Simulation summary

| crystal | case | functional | remark | force felt by the impacting particle [eV/Å] | nearest-neighbour projectile–Si separation d<sub>NN</sub> [Å] | E<sub>kin</sub> of the projectile [eV] |
|---|---|---|---|---|---|---|
| rearranged form of bare β-Si3N4(0001) | one impact of a neutral 75 eV Ar atom, incident along the normal, aimed at a point 0.1 Å from the highest Si atom, on a line that passes 0.10 Å from Si 0.6 Å below the top and 1.66 Å from N at the top, slab at 0 K, at the moment of the greatest force on the projectile | r2SCAN molecular dynamics | one trajectory, not a mean | 140.6 | 1.23 | 24.77 |